With DFT (PBEsol), we obtain for KPb2 (space group P63/mmc) (r2SCAN structure) a ρ₀λ product along a (constant mean free path approximation) of 22.3 ×10⁻¹⁶ Ω m², a ρ₀λ product along c (constant mean free path approximation) of 22.6 ×10⁻¹⁶ Ω m² and a ρλ product (constant mean free path, from the direction-averaged conductivity) of 22.4 ×10⁻¹⁶ Ω m².

Calculations on Pt3Ga7 (space group Im-3m) (r2SCAN structure) with DFT (PBEsol) yield a product of bulk resistivity and electron mean free path, ρ₀λ, for constant mean free path of 17.1 ×10⁻¹⁶ Ω m².

With LAK, we obtain for MoIr3 (space group P63/mmc) (remark: not checked against measurements) a ρ₀λ product along a (constant mean free path approximation) of 9.75 ×10⁻¹⁶ Ω m², a ρ₀λ product along c (constant mean free path approximation) of 8.57 ×10⁻¹⁶ Ω m² and a directionally averaged resistivity–mean free path product, constant-λ approximation of 9.32 ×10⁻¹⁶ Ω m².

With RPBE, we obtain for Ni2VAl (space group Fm-3m) (remark: not checked against measurements; the lattice has imaginary phonons at 295 K in one or more functionals) a product of bulk resistivity and electron mean free path, ρ₀λ, for constant mean free path of 11.0 ×10⁻¹⁶ Ω m².

Calculations on the Pt-Ga compound Pt₃Ga (space group P4/mbm, tetragonal) (r²SCAN geometry) with DFT (PBEsol) yield a ρ₀λ product along a (constant mean free path approximation) of 13.9 ×10⁻¹⁶ Ω m², a ρ₀λ product along c (constant mean free path approximation) of 19.5 ×10⁻¹⁶ Ω m² and a ρλ product (constant mean free path, from the direction-averaged conductivity) of 15.4 ×10⁻¹⁶ Ω m².

With LAK, we obtain for B2 YCd (r²SCAN geometry) a product of bulk resistivity and electron mean free path, ρ₀λ, for constant mean free path of 13.0 ×10⁻¹⁶ Ω m².

Calculations on ScCuGe (scandium copper germanide) (space group P6̄2m, hexagonal) (r²SCAN geometry) with hybrid DFT (HSE06) yield a ρ₀λ product along a (constant mean free path approximation) of 97.1 ×10⁻¹⁶ Ω m², a ρ₀λ product along c (constant mean free path approximation) of 39.6 ×10⁻¹⁶ Ω m² and a ρλ product (constant mean free path, from the direction-averaged conductivity) of 65.4 ×10⁻¹⁶ Ω m².

With LAK, we obtain for the Y-Pd compound YPd (space group Cmcm, orthorhombic) (structure optimized with r2SCAN, axes chosen so that b > c > a) a ρ₀λ product along a (constant mean free path approximation) of 12.0 ×10⁻¹⁶ Ω m², a (ρ₀λ)_b, constant mean free path of 23.3 ×10⁻¹⁶ Ω m², a ρ₀λ product along c (constant mean free path approximation) of 8.69 ×10⁻¹⁶ Ω m² and a ρλ product (constant mean free path, from the direction-averaged conductivity) of 12.4 ×10⁻¹⁶ Ω m².

With hybrid DFT (HSE06), we obtain for LaPdTl (space group P-62m) (r2SCAN structure) a ρ₀λ product along a (constant mean free path approximation) of 27.5 ×10⁻¹⁶ Ω m², a ρ₀λ product along c (constant mean free path approximation) of 11.9 ×10⁻¹⁶ Ω m² and a ρλ product (constant mean free path, from the direction-averaged conductivity) of 19.1 ×10⁻¹⁶ Ω m².

Calculations on Zr₅Sn₃Si (zirconium tin silicide) (space group P6₃/mcm, hexagonal) (r²SCAN geometry) with DFT (PBEsol) yield a ρ₀λ product along a (constant mean free path approximation) of 35.8 ×10⁻¹⁶ Ω m², a ρ₀λ product along c (constant mean free path approximation) of 13.7 ×10⁻¹⁶ Ω m² and a ρλ product (constant mean free path, from the direction-averaged conductivity) of 23.3 ×10⁻¹⁶ Ω m².

With LAK, we obtain for Nb₅Si₃ (niobium silicide) (space group I4/mcm, tetragonal) (r²SCAN geometry) a ρ₀λ product along a (constant mean free path approximation) of 18.2 ×10⁻¹⁶ Ω m², a ρ₀λ product along c (constant mean free path approximation) of 16.9 ×10⁻¹⁶ Ω m² and a ρλ product (constant mean free path, from the direction-averaged conductivity) of 17.8 ×10⁻¹⁶ Ω m².

With DFT (r2SCAN), we obtain for the Ca-Pd-Cd compound Ca₂Pd₂Cd (space group Immm, orthorhombic) (r2SCAN-relaxed structure, a < b < c) a ρ₀λ product along a (constant mean free path approximation) of 10.6 ×10⁻¹⁶ Ω m², a (ρ₀λ)_b, constant mean free path of 15.3 ×10⁻¹⁶ Ω m², a ρ₀λ product along c (constant mean free path approximation) of 18.8 ×10⁻¹⁶ Ω m² and a ρλ product (constant mean free path, from the direction-averaged conductivity) of 14.1 ×10⁻¹⁶ Ω m².

Calculations on LaAu (space group Cmcm) (r2SCAN structure, axes a < c < b) with DFT (r2SCAN) yield a ρ₀λ product along a (constant mean free path approximation) of 14.8 ×10⁻¹⁶ Ω m², a (ρ₀λ)_b, constant mean free path of 17.3 ×10⁻¹⁶ Ω m², a ρ₀λ product along c (constant mean free path approximation) of 17.2 ×10⁻¹⁶ Ω m² and a ρλ product (constant mean free path, from the direction-averaged conductivity) of 16.4 ×10⁻¹⁶ Ω m².

Calculations on Pd₈In₂Se (palladium indium selenide) (space group P4/mmm, tetragonal) (r²SCAN geometry) with LAK yield a ρ₀λ product along a (constant mean free path approximation) of 21.4 ×10⁻¹⁶ Ω m², a ρ₀λ product along c (constant mean free path approximation) of 36.0 ×10⁻¹⁶ Ω m² and a ρλ product (constant mean free path, from the direction-averaged conductivity) of 24.7 ×10⁻¹⁶ Ω m².

With DFT (PBEsol), we obtain for YNi₂P₂ (yttrium nickel phosphide) (space group I4/mmm, tetragonal) (r²SCAN geometry) a ρ₀λ product along a (constant mean free path approximation) of 16.9 ×10⁻¹⁶ Ω m², a ρ₀λ product along c (constant mean free path approximation) of 12.5 ×10⁻¹⁶ Ω m² and a ρλ product (constant mean free path, from the direction-averaged conductivity) of 15.1 ×10⁻¹⁶ Ω m².

With LAK, we obtain for the Au-Al compound AuAl (space group P2₁/m, monoclinic) (DFT-r2SCAN optimised structure, b_0 < a_0 < c_0) a ρλ product (constant mean free path, from the direction-averaged conductivity) of 13.6 ×10⁻¹⁶ Ω m².

Calculations on Nb₅N₆ (niobium nitride) (space group P6₃/mcm, hexagonal) (r²SCAN geometry) with DFT (r2SCAN) yield a ρ₀λ product along a (constant mean free path approximation) of 20.9 ×10⁻¹⁶ Ω m², a ρ₀λ product along c (constant mean free path approximation) of 14.8 ×10⁻¹⁶ Ω m² and a ρλ product (constant mean free path, from the direction-averaged conductivity) of 18.4 ×10⁻¹⁶ Ω m².

With hybrid DFT (HSE06), we obtain for δ-Pd2Al3 (space group P-3m1) (remark: not checked against measurements) a ρ₀λ product along a (constant mean free path approximation) of 12.8 ×10⁻¹⁶ Ω m², a ρ₀λ product along c (constant mean free path approximation) of 19.1 ×10⁻¹⁶ Ω m² and a directionally averaged resistivity–mean free path product, constant-λ approximation of 14.4 ×10⁻¹⁶ Ω m².

With DFT (r2SCAN), we obtain for sylvanite (AgAuTe₄) (DFT-r2SCAN optimised structure, b_0 < a_0 < c_0) (remark: without dispersion, so weakly bound layers or chains may lie too far apart; its Fermi surface is small, so slight doping could change this greatly; it has a gap, or nearly one, in some functional, so may be no metal) a ρλ product (constant mean free path, from the direction-averaged conductivity) of 816 ×10⁻¹⁶ Ω m².

Calculations on B2 RuAl with DFT (PBEsol) (remark: not checked against measurements) yield a product of bulk resistivity and electron mean free path, ρ₀λ, for constant mean free path of 5.53 ×10⁻¹⁶ Ω m².

With hybrid DFT (HSE06), we obtain for ScSn2 (space group I41/amd) (r2SCAN structure) a ρ₀λ product along a (constant mean free path approximation) of 13.1 ×10⁻¹⁶ Ω m², a ρ₀λ product along c (constant mean free path approximation) of 33.1 ×10⁻¹⁶ Ω m² and a ρλ product (constant mean free path, from the direction-averaged conductivity) of 16.4 ×10⁻¹⁶ Ω m².

With r2SCAN + SOC, we obtain for YAl₂Ge₂ (yttrium aluminum germanide) (space group P3̄m1, trigonal) (r²SCAN geometry) a ρ₀λ product along a (constant mean free path approximation) of 12.9 ×10⁻¹⁶ Ω m², a ρ₀λ product along c (constant mean free path approximation) of 91.1 ×10⁻¹⁶ Ω m² and a ρλ product (constant mean free path, from the direction-averaged conductivity) of 18.0 ×10⁻¹⁶ Ω m².

With DFT (r2SCAN), we obtain for YPd₂Si₂ (yttrium palladium silicide) (space group I4/mmm, tetragonal) (r²SCAN geometry) a ρ₀λ product along a (constant mean free path approximation) of 14.9 ×10⁻¹⁶ Ω m², a ρ₀λ product along c (constant mean free path approximation) of 7.56 ×10⁻¹⁶ Ω m² and a ρλ product (constant mean free path, from the direction-averaged conductivity) of 11.3 ×10⁻¹⁶ Ω m².

With RPBE, we obtain for WAlB MAB phase (remark: not checked against measurements) a ρ₀λ product along a (constant mean free path approximation) of 14.2 ×10⁻¹⁶ Ω m², a (ρ₀λ)_b, constant mean free path of 52.3 ×10⁻¹⁶ Ω m², a ρ₀λ product along c (constant mean free path approximation) of 23.6 ×10⁻¹⁶ Ω m² and a directionally averaged resistivity–mean free path product, constant-λ approximation of 22.7 ×10⁻¹⁶ Ω m².